First-principles data

H abstraction from adsorbed BH2OC(CH3)(CHC(CH3)(O)), giving BHOC(CH3)(CHC(CH3)(O))* + H*, on Mo(321) by rev-vdW-DF2 -> B-H distance in the transition state (breaking bond) 1.76 Å, magnitude of the transition state's imaginary frequency (rigid slab) 375 cm-1, net Bader charge on the adsorbate in the transition state -1.80 e, zero-point correction to the forward barrier -0.08 eV
strontium–lanthanum neutral-atom pair in isolation, lowest electronic state found, unrestricted calculation by scalar-relativistic PBE0 (remark: unlike r2SCAN's) -> net number of unpaired spins (2.4 Å apart) 1
gas-phase reaction Rh(EtCp)(CO)2 + NH3 → Rh(NH2)(CO)2 + EtCpH by ωB97M-V//PBE0-D3(BJ) (remark: not checked against measurements; the saddle lies below the separated products; the barrier from the reactants' complex may be much higher) -> activation enthalpy at 298 K (one step, from separated reactants) 129.1 kJ/mol, Gibbs energy of activation at 298 K and 1 bar (one step, from separated reactants) 175 kJ/mol, Gibbs energy of activation at 500 K and 1 bar (one step, from separated reactants) 207 kJ/mol, Gibbs energy of activation at 700 K and 1 bar (one step, from separated reactants) 239 kJ/mol
reaction RhCp(CO)2* → Rh(CO)2* + (Cp)* on Rh(211) by harmonic transition-state theory on RPBE//rev-vdW-DF2 (remark: a bond is so stretched that an adsorbate may be little more than its pieces; it probably has a faster way to split; no saddle was found on the path) -> log10 of the forward rate constant in s⁻¹ (200 °C) 12.4, log10 of the forward rate constant in s⁻¹ (300 °C) 12.9, log10 of the forward rate constant in s⁻¹ (400 °C) 13.1
first transition state in the aqueous cleavage of the Si-Si bond of Si(SiH3)2(OH)-SiH3 (a cluster model of silicon) by OH⁻, 3 further explicit waters, etchant at 1 mol/L, associative path; at this point: Si-O forms and H transfer by B3LYP-D4/C-PCM -> Si-Si distance (bond to the leaving group) 2.347 Å, magnitude of the imaginary frequency 612 cm-1, Si-O distance (forming bond) 2.717 Å, angle between the forming bond and the bond to the leaving group 73 degrees
gas-phase ion-pair formation e⁻ + BCl2(OPh) → BCl2⁺ + OPh⁻ + e⁻ by B2GP-PLYP-D3(BJ)//ωB97X-D3(BJ) (remark: not checked against measurements) -> thermochemical threshold energy at 0 K 9.99 eV
low-density amorphous InGaZnO4 (mass density 5.24 g/cm³) containing an H_i defect by HSE06 (relaxed in HSE06) (remark: a learned potential made the glass; not checked against measurements; the RPA puts such levels lower in energy) -> standard deviation over sites of the transition level (+1/-1, counting only the hydride at -1) 0.19 eV
bixbyite In2O3, Mn(i), in the energetically most favorable arrangement on its migration route by HSE (remark: depends on the cell's size; a rival form or path lies close; not checked against measurements) -> relaxation volume (charge +3, Fermi level at the valence band top) 12.7 Å³, relaxation volume (charge +3, Fermi level at the conduction band bottom) 30.5 Å³
free-standing (100)-cut membrane of rutile-structured TiO2 (P42/mnm) comprising 2 cationic layers, uncovered surfaces by one-shot HSE06 on r2SCAN+rVV10 orbitals and geometries (remark: not checked against measurements; the film left that phase as it relaxed, and what it became depends on the search; these methods wrongly put other TiO2 phases below rutile) -> energy relative to the bulk rutile (P42/mnm) phase 575.5 meV per cation
the reaction cyclo[C(CH2CH3)(O)CHCHCHCH]* → CH3CH2C(O)CHCHCHCH* on Co(0001) by harmonic transition-state theory on rev-vdW-DF2 (remark: this method missed its lab check on barriers) -> log10 of the forward rate constant in s⁻¹ (200 °C) 8.9, log10 of the forward rate constant in s⁻¹ (300 °C) 9.6, log10 of the forward rate constant in s⁻¹ (400 °C) 10.1, log10 of the backward rate constant in s⁻¹ (300 °C) 6.9
monoclinic HfO2, Ru(Hf), net magnetization 1 μB (q = -1), 0 μB (q = -2) by r²SCAN (remark: such energies were too low in their lab check) -> vertical emission energy if radiative (electron capture at charge -1) 0.32 eV, vertical photoionization energy (electron release from charge -2) 2.07 eV
polar Pca2_1 HfO2(001) slab between two IrAl(110) electrodes held at the same potential, monodomain ferroelectric 8 cation layers thick, CsCl-phase IrAl strained to be commensurate with it, sharp interfaces, zero of polarization at cubic fluorite by PBEsol with a finer k-mesh on r2SCAN+rVV10 geometries (remark: the same calculation in r2SCAN+rVV10 missed its lab check; sensitive to the k-mesh; includes any change in the interface's bonding) -> change in the electron barrier on polarization switching (pointing away from the electrode minus toward it) 0.06 eV
wurtzite-type GaN with antimony substituted on 4.17% of the cation sites, σ = 0, monodomain, single SQS configuration, Ga46Sb2N48 by r2SCAN+rVV10 (remark: not checked against measurements; functionals disagree widely) -> piezoelectric constant e33 0.30 C/m²
O(2×2)/Ru(0001) surface with hcp-site O at 1/4 ML coverage, surface Ru atom (bonded to H, O and 9 Ru; 1.1 Å below the adsorbate-free surface's top heavy atom; one of 6 alike) beside reacted trisilylamine (split into H4NSi3 (on O and Ru) and 5 × H (on Ru)), surface coverage 0.99 nm⁻² by PBEsol ΔSCF on r2SCAN+rVV10 geometries (remark: its lab check passed, but had no case like this; other products may be lower) -> core-level Ru 3d5/2 binding energy (from the Fermi level, calibrated to one measured line) 280.04 eV, core-level Ru 3d5/2 binding-energy shift (relative to the substrate's own line) 0.05 eV
Cu2O(100) with 5.6 bridging OH/nm² (model of native copper oxide), MoCl5 adsorbed on a full inhibitor layer of acetic acid (bound by AcOH + OH* → C2H3O2* + H2O; 5.6 per nm²), less one molecule per cell,, surface cell area 1.43 nm² by r2SCAN+rVV10 (remark: not checked against measurements) -> molecular adsorption energy (negative if bound) -1.89 eV
dissociative (e,2e) reaction of gas-phase PbH4 leading to neutral PbH3 and the H⁺ ion by r2SCAN-D4//ωB97X-D3(BJ) (remark: not checked against measurements) -> thermochemical threshold energy at 0 K 16.34 eV
gas-phase reaction Ti(OMe)4(thf) → Ti(OMe)4 + THF, thf: tetrahydrofuran by ωB97M(2)//PBE0-D3(BJ) (remark: not checked against measurements) -> bond dissociation enthalpy at 298 K 46.2 kJ/mol
t-ZrO2 (101) slab in vacuum (P42/nmc, 5 cation layers), 4 O replaced with 4 NH per face per 45 Å² surface unit cell, indices based on a 3.6 × 3.6 × 5.2 Å unit cell by r2SCAN+rVV10 (remark: not checked against measurements) -> mean cation Bader charge in cation layer 1 (counted from the surface, mean of both faces) 2.56 e, mean cation Bader charge in cation layer 2 (counted from the surface, mean of both faces) 2.69 e, mean cation Bader charge in cation layer 3 (counted from the surface, mean of both faces) 2.69 e
AlN, H(N), uncharged, H shifted off its lattice site, akin to an interstitial next to a vacancy, 1E20 defects per cm³, mean over directions by PBEsol (partly with r2SCAN force constants) + T-matrix and Boltzmann transport (remark: the same calculation in r2SCAN missed its lab check) -> lattice thermal conductivity at 300 K (with only the defect's mass change) 294 W/(m K), lattice thermal conductivity at 300 K (with only the defect's force-constant change) 124 W/(m K)
2×1-reconstructed Si(100) with both atoms of each dimer terminated by one H apiece, B2H6 adsorbed, surface cell area 1.18 nm² by ωB97M-V//r2SCAN+rVV10 (remark: not checked against measurements) -> molecular adsorption energy (negative if bound) -0.26 eV
gas-phase ligand-exchange intermediate (reactants NbBr5 + Al(C2H5)3, products Nb(C2H5)Br4 + Al(C2H5)2Br), in the singlet state, with the new bonds and those yet to be cleaved by PW6B95-D3(BJ)//ωB97X-D3(BJ) (remark: not checked against measurements) -> enthalpy at 298 K relative to the separated reactants -90.4 kJ/mol
Cu replacing Al at the coincidence interface of Al3Sc(111) with O-terminated α-quartz SiO2(0001), interfacial solute density of one atom per 0.87 nm², 3:4 surface cells in coincidence at 30°, SiO2 side strained by 1.7% and 1.7% by RPBE (remark: the same calculation in r2SCAN missed its lab check; an idealized interface, with no sites tried inside the SiO2; the partner has distorted; a lower structure may exist; the conductor would break within itself first; the fracture surfaces are metastable; the bare oxygen-rich face may have a lower form) -> Rice-Wang change in the work of separation per solute atom (negative if embrittling) (solute on the Al3Sc fracture surface) 0.80 eV
rearranged form of α-cristobalite SiO2(101) with NH2, recoil ejection of NH2 from the surface, kick along the outward normal to the group NH2 as a whole, which has 1 N-Si bond to the surface and whose N lies 0.89 Å below the highest atom, 1.63 nm² cell at 0 K, one trajectory after a recoil of 6.516 eV by r2SCAN molecular dynamics -> force pulling the NH2 back (at 6.23 fs) 4.68 eV/Å, force pulling the NH2 back (at 14.63 fs) 3.69 eV/Å, force pulling the NH2 back (at 24.56 fs) 1.73 eV/Å, force pulling the NH2 back (at 39.56 fs) 0.37 eV/Å, force pulling the NH2 back (at 58.04 fs) 0.29 eV/Å
•Si≡Si3 defect near the Si2N2O/Si(001) interface, distance from interface 2 into the Si: 1.0 Å by r²SCAN (remark: one site in one model; the same calculation in HSE06 failed its lab check) -> transition level above valence band of Si (0/-1) 0.67 eV
the gas-phase dissociative ionization e⁻ + ZnEt(NiPr2) → Zn(NiPr2) + C2H5⁺ + 2 e⁻ by r2SCAN-D4//ωB97X-D3(BJ) (remark: not checked against measurements) -> thermochemical threshold energy at 0 K 11.06 eV
the gas-phase reaction PbCl → Pb + Cl by PBE0-D3(BJ) (remark: spin-orbit coupling is treated only roughly) -> Pb-Cl distance to the leaving ligand in the reactant 2.460 Å, total Wiberg-Mayer bond order to the leaving ligand 0.98, relaxed force constant of the bond that breaks 173 N/m, Bader charge on the leaving ligand in the reactant -0.60 e, electronic dissociation energy to unrelaxed fragments 371 kJ/mol
ZnO:Y (P63mc, [Y] = 1.2×10²¹ cm⁻³, 2.78% of Zn sites), periodically doped with neutral impurities, r2SCAN cell parameters from before doping, excluding SOC by LAK on r2SCAN geometries (remark: not checked against measurements) -> Fermi level above the conduction band edge (undoped host with as many electrons in rigid bands) 1.181 eV, density of states at the Fermi level (undoped host with as many electrons in rigid bands) 2e+21 per eV per cm³
a-InGaZnO (In:Ga:Zn = 3:1:1), O atom (bonded to 1 In and 2 Ga; 2.18 Å from the defect) at interstitial H (charge +1; as a hydroxyl; nearest metals In at 2.4 Å, In at 2.5 Å, In at 2.6 Å, Ga at 3.1 Å and In at 3.1 Å) by HSE06 on r2SCAN geometries (remark: such values missed their lab check; a learned potential made the glass) -> quadrupole coupling C_Q of ¹⁷O 3.98 MHz
amorphous In-Ga-Zn oxide (In:Ga:Zn = 10:1:1), H atom (neighbours In at 1.85 Å (which has 4 O), In at 2.01 Å (4 O); nearest O at 2.58 and 2.63 Å) at an O vacancy holding one H (charge +1; as H on metal; the missing O was bonded to 4 In; nearest metals In at 2.2 Å, In at 2.2 Å, In at 2.5 Å, In at 3.1 Å and Zn at 3.4 Å) by HSE06 on r2SCAN geometries (remark: such values missed their lab check, which had only other elements; a learned potential made the glass) -> quadrupole coupling C_Q of ²H 0.053 MHz, field-gradient asymmetry η 0.42
gas-phase dissociation WEtF5⁺ → WF5⁺ + C2H5 by ωB97M-V//ωB97X-D3(BJ) (remark: not checked against measurements) -> dissociation energy at 0 K 1.33 eV
reaction SbHBr2(g) + e⁻ → SbBr2⁻(g) + H(g) by r2SCAN-D4//ωB97X-D3(BJ) (remark: not checked against measurements; a ground state's spin is unsure) -> thermochemical threshold energy at 0 K 0.49 eV
Ge (Fd-3m) with Sn on 0.463% of the Ge sites (2.0×10²⁰ cm⁻³), periodic array of neutral dopants, at the undoped r2SCAN lattice, no spin-orbit coupling, conduction band edge taken at L by TASK on r2SCAN geometries (remark: not checked against measurements) -> band velocity relative to the undoped band's (corrected for the array's band folding, conduction band, at the level that one electron per dopant would reach) 1, spectral weight kept by the unfolded band (conduction band, at the level that one electron per dopant would reach) 99 %, share of the band on Sn (conduction band, at the level that one electron per dopant would reach) 0.3 %, share of the band on the replaced atom before doping (conduction band, at the level that one electron per dopant would reach) 0.5 %